First-principles data

compound	symmetry	system	method	remark	result
RuMo2Si6	P-3m1	-	LDA	-	D(E) averaged from about 0.2 eV below to about 0.2 eV above E<sub>F</sub> 0.547 states/eV per atom
TiZrHfN<sub>3</sub>	Imm2, No. 44	-	LDA	-	D(E) averaged from about 0.2 eV below to about 0.2 eV above E<sub>F</sub> 0.389 states/eV per atom
GeW<sub>2</sub>	I4/mmm, No. 139	-	revPBE	-	D(E) averaged from about 0.2 eV below to about 0.2 eV above E<sub>F</sub> 0.843 states/eV per atom; average electron speed at the Fermi level 3.989 10⁵ m/s
SnAuMgAg	F-43m, No. 216	at p = 3 GPa	PBEsol	-	D(E) averaged from about 0.2 eV below to about 0.2 eV above E<sub>F</sub> 0.294 states/eV per atom; average electron speed at the Fermi level 8.821 10⁵ m/s
shandite-type Sn<sub>2</sub>Ni<sub>3</sub>S<sub>2</sub>	-	at p = 10 GPa	LAK	-	D(E) averaged from about 0.2 eV below to about 0.2 eV above E<sub>F</sub> 0.353 states/eV per atom
PbSiGe<sub>6</sub>	Amm2, No. 38	ε_[010] = -1.6%, uniaxial	PBEsol	doubtful: the k-mesh, or the interpolation on it, may be too coarse	D(E) averaged from about 0.2 eV below to about 0.2 eV above E<sub>F</sub> 0.065 states/eV per atom
Al<sub>2</sub>Li<sub>3</sub>As<sub>2</sub>	C2/m, No. 12	-	PBE	-	D(E) averaged from about 0.2 eV below to about 0.2 eV above E<sub>F</sub> 0.240 states/eV per atom
Sn<sub>6</sub>NiCo<sub>2</sub>	P-3m1, No. 164	-	PBEsol	-	D(E) averaged from about 0.2 eV below to about 0.2 eV above E<sub>F</sub> 0.368 states/eV per atom
WNbSe<sub>2</sub>Te<sub>2</sub>	P-6m2, No. 187	ε_[11-20] = -1.5%, uniaxial	rev-vdW-DF2	-	D(E) averaged from about 0.2 eV below to about 0.2 eV above E<sub>F</sub> 0.603 states/eV per atom; strain energy per atom 2.303 meV per atom; uniaxial stress σ (positive in tension) -1.907 GPa
Ta2AsP	P-6m2	+3% uniaxial strain along [11-20]	r²SCAN	-	D(E) averaged from about 0.2 eV below to about 0.2 eV above E<sub>F</sub> 0.144 states/eV per atom; strain energy per atom 9.298 meV per atom; uniaxial stress σ (positive in tension) 5.942 GPa
CrHg<sub>2</sub>Ge<sub>2</sub>	Imm2, No. 44	-	PBEsol	-	D(E) averaged from about 0.2 eV below to about 0.2 eV above E<sub>F</sub> 0.357 states/eV per atom; spin polarisation of the electronic states near the Fermi level 21.88 %; highest spin magnetic moment among all atomic sites 3.384 μ_B
MnCoSn2	Fm-3m	-0.8% biaxial strain in the (111) plane	LAK	not the ground state	D(E) averaged from about 0.2 eV below to about 0.2 eV above E<sub>F</sub> 0.826 states/eV per atom; average electron speed at the Fermi level 3.568 10⁵ m/s; spin polarisation of the electronic states near the Fermi level -51.28 %; highest spin magnetic moment among all atomic sites 3.593 μ_B
Ru2Cu	Fm-3m	-	MS2	-	D(E) averaged from about 0.2 eV below to about 0.2 eV above E<sub>F</sub> 1.409 states/eV per atom; average electron speed at the Fermi level 3.540 10⁵ m/s
Ge<sub>2</sub>Ga<sub>2</sub>Te<sub>5</sub>	R3m, No. 160	under biaxial strain of -0.75% in the (0001) plane	LDA	doubtful	D(E) averaged from about 0.2 eV below to about 0.2 eV above E<sub>F</sub> 0.275 states/eV per atom
Y<sub>2</sub>MgGe<sub>2</sub>	P4/mbm, No. 127	-	BLYP	-	D(E) averaged from about 0.2 eV below to about 0.2 eV above E<sub>F</sub> 0.271 states/eV per atom
ordered PdSe<sub>0.5</sub>Te<sub>0.5</sub>	P-6m2, No. 187	under biaxial strain of -1% in the (0001) plane	r²SCAN	-	D(E) averaged from about 0.2 eV below to about 0.2 eV above E<sub>F</sub> 0.525 states/eV per atom